Computed values

Crystal, Space group, Theory, Minimum first-shell distance around Te [Å], Longest center-to-vertex distance in the Te coordination polyhedron [Å]
SnZrTe4, P2/m, PBE+D3(BJ), 2.889, 3.052
ordered W0.5Mo0.5S0.75Te1.25, Pm, rev-vdW-DF2, 2.703, 2.751